Calculated properties

transition-state theory on RPBE//r2SCAN+rVV10 run on W(110) with 0.9 F per nm² on its terrace, etch step *WOF3 + *F → WOF4(g) (the W is an adatom, and takes F from the terrace), 1.13 nm² cell (remark: not checked against measurements; a higher saddle may lie on the way; the products lie above the transition state) finished: log10 of the rate coefficient for barrier crossing in s⁻¹ at 25 °C = -1.7, log10 of the rate coefficient for barrier crossing in s⁻¹ at 250 °C = 4.3, log10 of the rate coefficient for barrier crossing in s⁻¹ at 600 °C = 7.5
transition-state theory on RPBE//r2SCAN+rVV10 run on hydrogen-covered germanium (001)-2×1 surface with its in-plane lattice parameter changed by +1.5%, reaction H* + H* → H2(g) (recombinative desorption) at neighbouring atoms of two dimers in one row (Ge-H and Ge-H), lateral cell area of 2.64 nm² (remark: r2SCAN+rVV10 missed its lab check on barriers) finished: log10 of the rate coefficient for crossing the barrier, in s⁻¹, at 300 °C = 1.2, log10 of the rate coefficient for crossing the barrier, in s⁻¹, at 400 °C = 3.0, log10 of the rate coefficient for crossing the barrier, in s⁻¹, at 500 °C = 4.3
transition-state theory on rev-vdW-DF2//r2SCAN+rVV10 run on (2×4) mixed-dimer phase of the bare InP(001) surface, reaction GaCl3(g) → GaCl2* + Cl* (dissociative adsorption; GaCl2 goes to the P atom and Cl to the In atom) at the two atoms of one dimer (bare In and bare P), lateral cell area of 2.77 nm² (remark: r2SCAN+rVV10 missed its lab check on barriers; the saddle may be that of another motion) finished: log10[k(400 °C)/s⁻¹], starting from the adsorbed state = 10.5, log10[k(550 °C)/s⁻¹], starting from the adsorbed state = 11.0, log10[k(700 °C)/s⁻¹], starting from the adsorbed state = 11.3
transition-state theory on rev-vdW-DF2//r2SCAN+rVV10 run on β-Si3N4(0001) with 6.0 NH2 and 6.0 NH per nm², reaction N-Hf(NMe2)3* + NH3 + NH3 → N-Hf(NH2)(NMe2)2* + HNMe2 + NH3 (co-reactant's ligand exchange; following N-H* + Hf(NMe2)4 → N-Hf(NMe2)3* + HNMe2; the grafted Hf is bonded to one NH and one NH2 of the surface), 1.50 nm² cell (remark: r2SCAN+rVV10 missed its lab check on barriers; the products lie above the transition state) finished: log10[k(100 °C)/s⁻¹], starting from the adsorbed state = 0.0, log10[k(200 °C)/s⁻¹], starting from the adsorbed state = 2.4, log10[k(300 °C)/s⁻¹], starting from the adsorbed state = 4.0, log10[k(400 °C)/s⁻¹], starting from the adsorbed state = 5.1
transition-state theory on rev-vdW-DF2//r2SCAN+rVV10 run on hydrogen-passivated silicon (110) surface outside the reaction site, reaction Si2H6(g) → SiH3* + SiH3* (dissociative adsorption; SiH3 goes to the Ge atom and SiH3 to the Si atom) at two bonded surface atoms (bare Si and bare Ge), lateral cell area of 1.25 nm² (remark: r2SCAN+rVV10 missed its lab check on barriers) finished: log10[k(800 °C)/s⁻¹], starting from the adsorbed state = 9.4, log10[k(1000 °C)/s⁻¹], starting from the adsorbed state = 9.8
transition-state theory on rev-vdW-DF2//r2SCAN+rVV10 run on clean ruthenium (0001) surface, reaction TaCl5 → TaCl4* + Cl* (dissociative adsorption), lateral cell area of 1.01 nm² (remark: r2SCAN+rVV10 missed its lab check on barriers) finished: log10[k(100 °C)/s⁻¹], starting from the adsorbed state = 10.9, log10[k(200 °C)/s⁻¹], starting from the adsorbed state = 11.2, log10[k(300 °C)/s⁻¹], starting from the adsorbed state = 11.4, log10[k(400 °C)/s⁻¹], starting from the adsorbed state = 11.6
transition-state theory on HSE06-D3(BJ)//r2SCAN+rVV10 run on otherwise bromine-terminated Si(001) 2x1 surface, reaction SiH2Cl2(g) → SiHCl2* + H* (dissociative adsorption) at the two atoms of one dimer (bare Si and bare Si), lateral cell area of 2.36 nm² (remark: r2SCAN+rVV10 missed its lab check on barriers) finished: log10[k(800 °C)/s⁻¹], starting from the adsorbed state = 10.4, log10[k(1000 °C)/s⁻¹], starting from the adsorbed state = 10.7
transition-state theory on HSE06-D3(BJ)//r2SCAN+rVV10 with a ωB97M-V cluster correction run on amorphous SiO2 with 4.1 OH per nm², reaction O-H* + AlMe3 → O-AlMe2* + CH4 (first ligand exchange), 1.45 nm² cell (remark: r2SCAN+rVV10 missed its lab check on barriers; one patch of a glass that a learned potential made) finished: base-10 log of the elementary-step rate constant, in s⁻¹, from the adsorbed initial state at 100 °C = 10.1, base-10 log of the elementary-step rate constant, in s⁻¹, from the adsorbed initial state at 200 °C = 10.7, base-10 log of the elementary-step rate constant, in s⁻¹, from the adsorbed initial state at 300 °C = 11.1, base-10 log of the elementary-step rate constant, in s⁻¹, from the adsorbed initial state at 400 °C = 11.4